Na2NiSeS in Cmc21 / HSE06 / calculated E<sub>g</sub> 2.16 eV
ordered Cs<sub>0.5</sub>Na<sub>0.5</sub>ClO<sub>4</sub> in No. 166 / HSE06 / calculated E<sub>g</sub> 7.83 eV